1. C at the asymmetric 82° grain boundary (-1 3 -2)/(-1 0 1) in C54 TiSi2, lowest arrangement found, 4.97 solute atoms per nm², with a the shortest axis and c the longest: r²SCAN (remark: not checked against measurements) average segregation energy per impurity atom with respect to its preferred site in bulk TiSi2 (negative = favourable) -1.39 eV